C10H10F2CdN6O2 [P-1] was studied in LDA, where its calculated direct gap Eg,dir equals 2.538 eV. Within PBEsol, Ti2Ta5 [R-3m] is found to have a V/N of 17 Å3/atom. Within HSE06, PdIn2Br4Cl2 [I4/mmm] is found to have a V/N of 30 Å3/atom. BiSF [P4/nmm] was studied in PET-OMAD-S+D3(BJ) (machine-learned potential), where its elastic stiffness constant C44 equals 26.44 GPa and its Poisson's ratio (Voigt–Reuss–Hill average) equals 0.333. SnPbSSe [Pmmn] was studied in AM05+SOC, where its V/N equals 26 Å3/atom. Al₄CO₄ [Cmc2₁] (under uniaxial strain of -1% in the [100] direction) was studied in PBEsol, where its median optical transition energy equals 8.814 eV, its E_strained − E_unstrained equals 0.858 meV atom⁻¹ and its longitudinal stress in uniaxial tension (+) or compression (−) equals -2.119 GPa. GeSnTe2 [P4/mmm] was studied in PET-OMat-S (machine-learned potential), where its V/N equals 30 Å3/atom. Within HSE06@PBE, BaPbSn₂O₆ [Amm2] ((001) plane strained biaxially by +1%, remaining dimensions unchanged) is found to have a calculated energy gap of 2.1 eV. MnGa₂SbO₈ [Cmmm] (external pressure of 10 GPa) was studied in r²SCAN, where its cell parameter a equals 6.232 Å, its b equals 6.339 Å, its c-axis length equals 5.931 Å, its ρ equals 6.295 g/cm3, its mean nearest-neighbour distance equals 1.879 Å and its shortest bond length from O to its first coordination sphere equals 1.823 Å. SrLa₂SnO₆ [R3] (biaxially strained by -1% in the (0001) plane) was studied in HSE06, where its CBM effective mass equals 0.50 m0. La2PdNiSb2 [P-6m2] was studied in PBEsol, where its electronic DOS in a window of about ±0.2 eV centered on the Fermi energy equals 0.567 states/eV per atom, its modulus of rigidity (Hill average) equals 33.37 GPa, its E_VRH equals 88.98 GPa, its elastic stiffness constant C11 equals 155.3 GPa, its elastic stiffness constant C12 equals 100.6 GPa and its elastic stiffness constant C13 equals 59.70 GPa. Within r²SCAN, BaLaPd₂P₂ [P3̄m1] (biaxially strained by -3.6% in the (0001) plane) is found to have a calculated energy gap of 0.0 eV.